formula & symmetry & system & lab value & functional & remark & static k value \\
\hline
Cs$_{2}$ZnF$_{4}$ & I4/mmm & keeping the Fr$_{2}$ZnF$_{4}$ lattice & - & r2SCAN & - & 9.5 \\
K$_{2}$MgH$_{3}$F & Immm & +2% (001) biaxial strain & - & PBEsol & - & 8.3 \\
MgCd$_{2}$S$_{3}$ & P$\bar{3}$m1 & (0001) biaxial strain, ε$_{∥}$ = +4.5%, ε$_{⊥}$ = 0 & - & PBEsol & - & 48.6 \\
In3AlO6 & P-6m2 & - & - & PBEsol & - & 19.0 \\
CuBC$_{4}$N$_{4}$ & P$\bar{4}$3m & uniaxial strain ε = -4.5% along [001] & - & r2SCAN+D4 & - & 3.3 \\
Rb$_{2}$MgSiSe$_{4}$ & I$\bar{4}$2m & - & - & PBEsol & - & 7.9 \\
ordered K$_{0.5}$Na$_{0.5}$AuS & Amm2 & - & - & PBEsol & - & 11.8 \\
CsZnInBr$_{4}$Cl$_{2}$ & C2 & - & - & PBEsol & - & 7.9 \\
PbZrO3 & P21/m & - & PbZrO3 (Pbam): static permittivity 110 (ceramic, 293 K, at 1 MHz) & PBEsol & - & 31.4 \\
two-layer pseudowollastonite (CaSiO$_{3}$) & - & +1% (001) biaxial strain & unstrained CaSiO3 (α, C2/c): static permittivity 6.82 (ceramic, microwave frequency) & r2SCAN & - & 9.4 \\
K$_{2}$CdThTe$_{3}$S & Pm & - & - & PBEsol & - & 11.9 \\
ordered Mg$_{0.5}$Cd$_{0.25}$Hg$_{0.25}$S$_{0.5}$Se$_{0.5}$ & Pmm2 & -1.5% (010) biaxial strain & - & r2SCAN & - & 9.8 \\
CaHg$_{3}$F$_{8}$ & Pm$\bar{3}$m & - & - & PBEsol & - & 10.1 \\
dolomite-type BaB$_{2}$SnO$_{6}$ & - & -1% (0001) biaxial strain & unstrained BaB2SnO6 (R-3): static permittivity 8.5 (ceramic, commercial LTCC product) & PBEsol & - & 10.7 \\
ordered Cd$_{0.4}$Zn$_{0.6}$Se$_{0.8}$Te$_{0.2}$ & Imm2 & - & - & r2SCAN & doubtful & 10.2 \\
MgSiAs$_{2}$ & Pna2$_{1}$ & - & - & r2SCAN+D3(BJ) & - & 10.6 \\